Relaxed structures from a DFT study of Ag on Ge's site at the perfect screw dislocation in Ge (Fd-3m)

They can include metastable forms and reference structures, such as a clean host or a free molecule. Learned potentials proposed many of the starting structures, and made any amorphous part.

The defect in the dipole's cell (AgGe575, charge -1), relaxed in r2SCAN:
576
Lattice="21.2816 -19.7002 2.0054 20.7081 19.7002 -2.014 0 0 16.0607" pbc="T T T"
Ge 30.176 10.253 -1.016
Ge 27.841 9.483 -0.792
Ge 13.867 6.907 -0.652
Ge 13.871 9.366 -0.717
Ge 25.513 6.235 -0.598
Ge 16.188 10.21 -0.582
Ge 23.177 10.286 -0.576
Ge 25.49 13.589 -0.615
Ge 18.554 6.141 -0.487
Ge 20.868 6.986 -0.482
Ge 20.857 9.445 -0.527
Ge 16.185 12.671 -0.548
Ge 23.168 12.748 -0.521
Ge 18.501 13.511 -0.475
Ge 18.587 3.683 -0.338
Ge 18.477 15.97 -0.341
Ge 20.784 16.824 -0.319
Ge 20.718 19.279 -0.062
Ge 16.447 0.381 -0.023
Ge 23.33 0.447 -0.027
Ge 40.813 0.407 -0.004
Ge 14.19 -0.474 0.056
Ge 5.839 0.473 0.085
Ge 30.118 0.586 0.135
Ge 21.089 -2.862 0.291
Ge 25.773 -3.632 0.449
Ge 14.118 -2.937 0.38
Ge 5.715 2.922 0.376
Ge 36.068 3.624 0.382
Ge 33.753 2.754 0.494
Ge 28.081 -2.757 0.632
Ge 8.047 3.673 0.634
Ge 11.829 -6.295 0.745
Ge 11.839 -3.875 0.669
Ge 8.046 6.153 0.742
Ge 30.453 -6.949 0.906
Ge 31.362 6.979 0.859
Ge 31.366 9.437 0.939
Ge 30.46 -9.422 0.971
Ge 10.359 9.425 1.024
Ge 9.476 -6.987 1.076
Ge 10.36 6.957 1.1
Ge 32.773 -6.154 1.235
Ge 29.005 3.876 1.247
Ge 29.013 6.288 1.184
Ge 12.695 10.201 1.242
Ge 32.763 -3.675 1.342
Ge 26.679 10.285 1.272
Ge 26.676 12.754 1.339
Ge 7.067 -2.775 1.436
Ge 12.752 2.799 1.411
Ge 15.051 6.109 1.403
Ge 24.358 7.009 1.447
Ge 17.361 9.405 1.442
Ge 24.351 9.469 1.415
Ge 15.01 13.489 1.447
Ge 26.69 3.036 1.505
Ge 22.041 6.17 1.533
Ge 17.371 6.945 1.494
Ge 19.679 10.246 1.481
Ge 19.669 12.704 1.525
Ge 21.983 13.547 1.512
Ge 4.752 -3.642 1.557
Ge 35.101 -2.933 1.586
Ge 15.071 3.647 1.556
Ge 10.754 -0.568 1.678
Ge 19.762 2.86 1.705
Ge 22.068 3.711 1.676
Ge 21.951 16.005 1.658
Ge 34.979 -0.484 1.86
Ge 26.744 0.652 1.934
Ge 17.541 -0.451 2.044
Ge 24.501 -0.343 2.046
Ge 2.292 0.44 1.984
Ge 12.97 0.37 1.97
Ge 19.841 0.406 1.993
Ge 37.297 0.377 1.972
Ge 6.976 -0.34 2.115
Ge 20.04 -16.838 2.268
Ge 22.345 -15.982 2.295
Ge 22.289 -3.664 2.337
Ge 17.599 -2.907 2.289
Ge 37.252 2.826 2.34
Ge 22.322 -13.522 2.435
Ge 15.292 -3.753 2.389
Ge 24.613 -2.804 2.414
Ge 4.544 3.743 2.39
Ge 17.657 -12.761 2.472
Ge 24.636 -12.679 2.517
Ge 17.654 -10.297 2.528
Ge 19.973 -9.449 2.49
Ge 19.972 -6.985 2.451
Ge 15.305 -6.209 2.526
Ge 22.291 -6.13 2.471
Ge 15.336 -13.607 2.557
Ge 24.637 -10.217 2.556
Ge 10.627 -2.894 2.616
Ge 32.523 3.614 2.623
Ge 12.99 -9.492 2.729
Ge 26.952 -9.368 2.704
Ge 12.993 -7.043 2.739
Ge 26.962 -6.907 2.651
Ge 30.073 0.484 2.682
Ge 29.264 -3.591 2.818
Ge 9.201 3.009 2.768
Ge 32.539 6.089 2.783
Ge 29.289 -6.084 2.851
Ge 30.176 10.26 3.006
Ge 9.104 0.598 3.051
Ge 30.18 2.89 3.13
Ge 33.976 -7.044 3.241
Ge 8.301 -6.133 3.157
Ge 11.549 6.116 3.179
Ge 8.317 -3.658 3.28
Ge 11.552 3.645 3.321
Ge 27.847 7.007 3.261
Ge 13.863 9.401 3.303
Ge 27.846 9.47 3.258
Ge 31.613 -2.885 3.375
Ge 13.872 6.935 3.368
Ge 16.189 10.218 3.434
Ge 23.172 10.277 3.438
Ge 25.485 13.575 3.387
Ge 18.545 6.132 3.526
Ge 25.523 6.195 3.457
Ge 20.862 6.977 3.53
Ge 20.853 9.437 3.486
Ge 16.18 12.677 3.465
Ge 23.165 12.737 3.49
Ge 18.496 13.519 3.541
Ge 36.28 -3.752 3.588
Ge 3.547 -2.838 3.626
Ge 16.262 2.819 3.624
Ge 25.547 3.736 3.576
Ge 38.588 -2.909 3.689
Ge 23.236 2.894 3.707
Ge 18.575 3.672 3.672
Ge 18.471 15.979 3.678
Ge 20.777 16.828 3.701
Ge 38.53 -0.45 3.926
Ag 27.992 -0.359 3.862
Ge 3.381 -0.393 3.981
Ge 21.008 -0.418 4.026
Ge 16.308 0.372 3.997
Ge 23.291 0.437 4.003
Ge 33.961 0.363 3.998
Ge 40.833 0.403 3.982
Ge 20.696 19.282 3.98
Ge 13.989 -0.49 4.105
Ge 5.639 0.46 4.066
Ge 31.718 -0.538 4.237
Ge 23.521 -16.806 4.274
Ge 18.858 -16.026 4.31
Ge 18.77 -3.729 4.313
Ge 21.076 -2.874 4.298
Ge 18.792 -6.188 4.449
Ge 14.114 -2.939 4.393
Ge 5.713 2.923 4.393
Ge 36.056 3.642 4.411
Ge 18.833 -13.565 4.457
Ge 25.808 -13.5 4.526
Ge 21.15 -12.717 4.452
Ge 21.145 -10.255 4.5
Ge 23.464 -9.408 4.548
Ge 16.477 -7.031 4.521
Ge 23.467 -6.943 4.505
Ge 25.836 -3.613 4.492
Ge 33.737 2.792 4.54
Ge 14.159 -12.796 4.614
Ge 16.478 -9.491 4.552
Ge 25.787 -6.088 4.617
Ge 11.781 -3.69 4.646
Ge 28.129 -12.683 4.705
Ge 14.163 -10.339 4.685
Ge 28.131 -10.225 4.724
Ge 11.782 -6.17 4.747
Ge 7.992 3.861 4.691
Ge 28.156 -2.721 4.79
Ge 8.002 6.281 4.773
Ge 30.463 -6.981 4.916
Ge 31.345 6.923 4.859
Ge 31.35 9.396 4.946
Ge 30.46 -9.442 4.98
Ge 10.364 9.429 5.042
Ge 9.468 -6.973 5.104
Ge 10.357 6.969 5.11
Ge 32.82 -6.291 5.238
Ge 29.033 6.088 5.202
Ge 32.832 -3.871 5.307
Ge 29.028 3.588 5.271
Ge 12.695 10.211 5.289
Ge 26.66 10.308 5.285
Ge 7.077 -2.818 5.417
Ge 15.048 6.093 5.416
Ge 24.343 9.471 5.432
Ge 26.659 12.765 5.358
Ge 12.763 2.761 5.459
Ge 22.031 6.171 5.549
Ge 17.368 6.939 5.51
Ge 24.346 7.011 5.463
Ge 17.361 9.401 5.456
Ge 19.681 10.244 5.494
Ge 19.673 12.706 5.536
Ge 15.016 13.487 5.471
Ge 21.99 13.551 5.523
Ge 4.758 -3.664 5.558
Ge 35.11 -2.939 5.599
Ge 26.704 2.796 5.561
Ge 15.079 3.625 5.575
Ge 9.073 0.55 5.693
Ge 19.75 2.86 5.717
Ge 22.056 3.712 5.687
Ge 21.963 16.012 5.668
Ge 35.179 -0.477 5.914
Ge 26.701 0.304 5.881
Ge 17.536 -0.456 6.009
Ge 6.857 -0.389 5.979
Ge 19.819 0.404 5.978
Ge 37.439 0.374 5.999
Ge 24.4 -0.414 6.075
Ge 12.853 0.326 6.134
Ge 2.289 0.437 6.051
Ge 20.043 -16.843 6.277
Ge 22.349 -15.994 6.305
Ge 22.236 -3.704 6.345
Ge 17.588 -2.912 6.294
Ge 37.27 2.818 6.345
Ge 22.325 -13.534 6.447
Ge 15.283 -3.763 6.407
Ge 24.54 -2.86 6.399
Ge 4.54 3.741 6.402
Ge 17.654 -12.758 6.49
Ge 24.64 -12.692 6.531
Ge 17.648 -10.3 6.545
Ge 19.965 -9.458 6.507
Ge 19.955 -7.001 6.469
Ge 15.299 -6.223 6.532
Ge 22.267 -6.159 6.484
Ge 15.336 -13.599 6.586
Ge 24.632 -10.233 6.57
Ge 9.202 2.874 6.636
Ge 12.973 -9.508 6.712
Ge 26.958 -9.422 6.712
Ge 12.977 -7.045 6.702
Ge 26.954 -6.959 6.659
Ge 32.496 3.622 6.681
Ge 29.307 -3.753 6.777
Ge 10.629 -3.022 6.779
Ge 32.517 6.098 6.809
Ge 29.292 -6.195 6.889
Ge 31.69 -0.619 6.903
Ge 30.171 10.238 7.011
Ge 10.726 -0.613 7.066
Ge 8.279 -6.13 7.182
Ge 31.635 -3.032 7.241
Ge 11.528 6.11 7.189
Ge 27.836 6.997 7.213
Ge 27.839 9.455 7.234
Ge 33.978 -7.034 7.305
Ge 8.278 -3.661 7.329
Ge 30.178 2.851 7.326
Ge 11.512 3.636 7.306
Ge 13.871 9.362 7.313
Ge 25.523 6.162 7.443
Ge 13.867 6.904 7.378
Ge 16.188 10.208 7.449
Ge 25.488 13.59 7.413
Ge 18.551 6.14 7.544
Ge 20.866 6.985 7.548
Ge 20.855 9.445 7.504
Ge 23.174 10.287 7.454
Ge 16.187 12.669 7.481
Ge 23.167 12.749 7.509
Ge 36.282 -3.756 7.601
Ge 3.569 -2.84 7.631
Ge 25.541 3.691 7.563
Ge 18.502 13.51 7.555
Ge 38.586 -2.909 7.715
Ge 16.278 2.826 7.651
Ge 23.22 2.883 7.714
Ge 18.583 3.682 7.692
Ge 18.479 15.969 7.69
Ge 20.785 16.826 7.711
Ge 33.825 0.313 7.856
Ge 38.538 -0.455 7.991
Ge 3.522 -0.391 8.003
Ge 20.936 -0.427 8.044
Ge 27.801 -0.421 8.017
Ge 16.446 0.38 8.006
Ge 23.217 0.431 8.014
Ge 40.817 0.407 8.025
Ge 20.722 19.281 7.967
Ge 14.189 -0.475 8.085
Ge 5.84 0.472 8.115
Ge 23.514 -16.805 8.3
Ge 18.867 -16.022 8.32
Ge 18.75 -3.73 8.329
Ge 21.054 -2.881 8.31
Ge 30.025 0.531 8.275
Ge 14.116 -2.94 8.409
Ge 5.715 2.921 8.406
Ge 36.066 3.619 8.414
Ge 18.838 -13.565 8.469
Ge 21.152 -12.721 8.463
Ge 21.142 -10.263 8.513
Ge 16.462 -7.034 8.539
Ge 23.45 -6.963 8.515
Ge 18.777 -6.19 8.464
Ge 25.75 -3.667 8.468
Ge 33.75 2.75 8.528
Ge 25.809 -13.501 8.552
Ge 14.141 -12.783 8.633
Ge 16.469 -9.494 8.568
Ge 23.459 -9.421 8.561
Ge 25.771 -6.128 8.619
Ge 28.078 -2.835 8.636
Ge 14.142 -10.314 8.7
Ge 11.837 -3.88 8.699
Ge 8.048 3.67 8.666
Ge 28.123 -12.667 8.774
Ge 28.127 -10.215 8.774
Ge 11.826 -6.302 8.774
Ge 8.047 6.149 8.775
Ge 31.346 6.96 8.888
Ge 30.47 -9.462 9.014
Ge 30.475 -7.006 8.951
Ge 31.356 9.422 8.969
Ge 9.472 -6.998 9.105
Ge 10.363 6.946 9.14
Ge 10.363 9.41 9.069
Ge 28.993 6.262 9.216
Ge 32.785 -6.176 9.267
Ge 28.98 3.839 9.279
Ge 12.699 10.192 9.277
Ge 26.678 10.281 9.293
Ge 32.79 -3.697 9.359
Ge 12.752 2.799 9.444
Ge 15.05 6.108 9.436
Ge 24.351 9.463 9.436
Ge 26.676 12.752 9.363
Ge 7.067 -2.775 9.466
Ge 17.369 6.945 9.525
Ge 24.359 6.999 9.463
Ge 17.361 9.405 9.474
Ge 19.678 10.247 9.511
Ge 15.015 13.484 9.479
Ge 21.981 13.552 9.54
Ge 4.752 -3.642 9.587
Ge 35.116 -2.938 9.616
Ge 26.7 2.901 9.591
Ge 15.07 3.646 9.588
Ge 22.038 6.168 9.563
Ge 19.668 12.705 9.556
Ge 10.756 -0.568 9.709
Ge 19.755 2.857 9.737
Ge 22.062 3.709 9.706
Ge 21.95 16.008 9.688
Ge 34.99 -0.486 9.881
Ge 26.626 0.439 9.949
Ge 2.295 0.441 10.014
Ge 12.973 0.37 10.002
Ge 19.813 0.403 10.041
Ge 37.308 0.374 9.998
Ge 17.521 -0.455 10.086
Ge 24.364 -0.402 10.052
Ge 6.976 -0.341 10.146
Ge 20.039 -16.838 10.296
Ge 22.345 -15.983 10.324
Ge 17.591 -2.912 10.322
Ge 15.285 -3.758 10.422
Ge 22.235 -3.699 10.354
Ge 24.542 -2.848 10.406
Ge 37.257 2.824 10.369
Ge 4.544 3.744 10.42
Ge 22.321 -13.524 10.465
Ge 17.652 -12.768 10.502
Ge 24.635 -12.683 10.547
Ge 19.964 -9.461 10.519
Ge 19.954 -7.001 10.479
Ge 22.268 -6.156 10.495
Ge 15.331 -13.612 10.587
Ge 17.646 -10.306 10.558
Ge 24.634 -10.223 10.586
Ge 15.299 -6.215 10.557
Ge 10.628 -2.895 10.646
Ge 26.951 -9.379 10.733
Ge 26.957 -6.921 10.675
Ge 32.544 3.636 10.663
Ge 12.982 -9.502 10.759
Ge 12.987 -7.051 10.77
Ge 29.307 -3.656 10.767
Ge 9.201 3.007 10.8
Ge 32.543 6.105 10.815
Ge 29.296 -6.129 10.876
Ge 30.091 0.578 10.924
Ge 30.175 10.263 11.034
Ge 9.105 0.596 11.083
Ge 8.301 -6.135 11.184
Ge 30.193 2.991 11.199
Ge 11.55 6.112 11.216
Ge 33.984 -7.054 11.274
Ge 8.318 -3.659 11.309
Ge 27.841 7.023 11.284
Ge 13.864 9.4 11.338
Ge 27.843 9.48 11.282
Ge 31.632 -2.908 11.381
Ge 11.553 3.641 11.357
Ge 13.873 6.934 11.402
Ge 25.486 13.576 11.414
Ge 25.52 6.199 11.471
Ge 20.854 9.439 11.515
Ge 16.19 10.217 11.467
Ge 23.171 10.284 11.457
Ge 16.181 12.677 11.5
Ge 23.165 12.742 11.514
Ge 36.286 -3.757 11.62
Ge 25.537 3.74 11.591
Ge 18.545 6.133 11.557
Ge 20.861 6.979 11.559
Ge 18.496 13.519 11.573
Ge 38.592 -2.91 11.721
Ge 3.547 -2.836 11.657
Ge 16.261 2.818 11.656
Ge 23.232 2.893 11.735
Ge 18.573 3.673 11.704
Ge 18.471 15.979 11.711
Ge 20.777 16.829 11.734
Ge 27.969 -0.342 11.901
Ge 38.54 -0.451 11.953
Ge 3.382 -0.392 12.012
Ge 16.303 0.373 12.039
Ge 23.283 0.441 12.045
Ge 33.98 0.372 12.011
Ge 40.84 0.404 12.011
Ge 20.696 19.283 12.013
Ge 13.986 -0.49 12.142
Ge 21.001 -0.419 12.069
Ge 5.639 0.461 12.097
Ge 23.522 -16.805 12.304
Ge 18.862 -16.026 12.34
Ge 18.767 -3.729 12.347
Ge 21.072 -2.874 12.33
Ge 31.769 -0.581 12.275
Ge 14.115 -2.938 12.427
Ge 5.713 2.924 12.424
Ge 36.07 3.646 12.441
Ge 18.834 -13.566 12.487
Ge 21.15 -12.717 12.483
Ge 21.143 -10.256 12.53
Ge 23.456 -6.948 12.53
Ge 18.791 -6.188 12.481
Ge 25.747 -3.633 12.483
Ge 25.808 -13.499 12.558
Ge 14.164 -12.79 12.644
Ge 16.479 -9.489 12.582
Ge 23.462 -9.412 12.578
Ge 16.477 -7.029 12.552
Ge 25.777 -6.102 12.635
Ge 28.065 -2.77 12.615
Ge 33.753 2.801 12.573
Ge 28.129 -12.683 12.737
Ge 14.164 -10.334 12.716
Ge 11.781 -3.689 12.678
Ge 7.992 3.862 12.721
Ge 28.13 -10.225 12.757
Ge 11.783 -6.168 12.777
Ge 8.002 6.283 12.805
Ge 31.358 6.954 12.893
Ge 30.458 -9.439 13.017
Ge 30.463 -6.976 12.955
Ge 31.359 9.419 12.978
Ge 9.468 -6.971 13.133
Ge 10.356 6.974 13.143
Ge 10.361 9.437 13.077
Ge 29.038 6.163 13.238
Ge 32.823 -6.296 13.266
Ge 32.829 -3.878 13.34
Ge 29.038 3.691 13.318
Ge 12.693 10.216 13.321
Ge 26.661 10.316 13.313
Ge 7.078 -2.817 13.446
Ge 15.05 6.093 13.448
Ge 24.34 9.487 13.449
Ge 26.66 12.771 13.386
Ge 12.764 2.759 13.491
Ge 17.37 6.94 13.541
Ge 24.341 7.035 13.474
Ge 17.363 9.402 13.488
Ge 19.683 10.245 13.524
Ge 15.013 13.49 13.503
Ge 4.759 -3.663 13.586
Ge 35.11 -2.938 13.626
Ge 26.709 2.928 13.602
Ge 15.079 3.626 13.607
Ge 22.033 6.176 13.576
Ge 19.674 12.706 13.567
Ge 21.992 13.549 13.553
Ge 9.072 0.551 13.724
Ge 19.752 2.861 13.747
Ge 22.057 3.716 13.717
Ge 21.964 16.011 13.699
Ge 35.193 -0.474 13.933
Ge 26.839 0.484 13.926
Ge 17.545 -0.453 14.048
Ge 6.857 -0.388 14.01
Ge 19.833 0.407 14.024
Ge 37.45 0.377 14.022
Ge 24.521 -0.375 14.055
Ge 2.289 0.438 14.083
Ge 12.851 0.326 14.168
Ge 20.047 -16.842 14.307
Ge 22.353 -15.991 14.336
Ge 17.598 -2.907 14.331
Ge 15.29 -3.758 14.441
Ge 22.259 -3.678 14.375
Ge 24.571 -2.822 14.437
Ge 37.278 2.822 14.377
Ge 4.541 3.744 14.433
Ge 22.328 -13.53 14.479
Ge 17.66 -12.752 14.52
Ge 19.972 -9.447 14.538
Ge 19.967 -6.987 14.499
Ge 22.284 -6.139 14.515
Ge 15.342 -13.593 14.615
Ge 24.643 -12.685 14.562
Ge 17.655 -10.291 14.575
Ge 24.635 -10.224 14.601
Ge 15.305 -6.215 14.565
Ge 12.981 -9.494 14.743
Ge 26.96 -9.406 14.741
Ge 12.983 -7.035 14.734
Ge 26.953 -6.938 14.685
Ge 9.202 2.875 14.666
Ge 32.519 3.65 14.703
Ge 29.259 -3.633 14.77
Ge 10.629 -3.021 14.81
Ge 32.534 6.122 14.839
Ge 29.273 -6.111 14.886
Ge 31.744 -0.618 14.882
Ge 10.723 -0.612 15.099
Ge 8.28 -6.127 15.211
Ge 11.528 6.111 15.218
Ge 33.973 -7.027 15.342
Ge 31.623 -3.015 15.258
Ge 30.201 2.915 15.332
Ge 11.512 3.637 15.336
Ge 27.839 7.035 15.255
Ge 8.278 -3.658 15.359
Ge 36.274 -3.753 15.634
Ge 25.515 3.796 15.574
Ge 38.58 -2.908 15.746
Ge 3.57 -2.841 15.661
Ge 16.281 2.828 15.681
Ge 23.232 2.901 15.741
Ge 33.85 0.321 15.877
Ge 38.531 -0.454 16.024
Ge 3.521 -0.392 16.034
Ge 21.014 -0.409 16.067
Ge 27.869 -0.323 16.075
Ge 23.516 -16.803 16.331
Ge 18.873 -16.018 16.351
Ge 18.777 -3.715 16.363
Ge 18.842 -13.56 16.5
Ge 21.156 -12.713 16.494
Ge 21.149 -10.253 16.544
Ge 23.464 -6.944 16.549
Ge 18.793 -6.176 16.496
Ge 25.811 -13.497 16.582
Ge 16.48 -9.482 16.599
Ge 23.465 -9.406 16.593
Ge 16.476 -7.022 16.57
Ge 14.155 -12.767 16.662
Ge 14.153 -10.3 16.73
Ge 25.784 -6.1 16.652
Ge 28.123 -12.658 16.803
Ge 28.126 -10.202 16.803
